At the r2SCAN+rVV10 level, an N atom (in a molecule with no bond to the surface; bonded to 2 H and N) of intact adsorbed N2H4 on α-cristobalite SiO2(101) with 2.4 OSiMe3 and 2.4 OH per nm² (coverage 0.61 per nm²) (remark: one of several forms of this termination) shows a N-H bond length (min) of 1.01 Å, a longest N-H bond distance of 1.02 Å, an interatomic distance between bonded N atoms of 1.44 Å and a height z (z = 0 at the top heavy atom of the adsorbate-free surface) of -1.6 Å.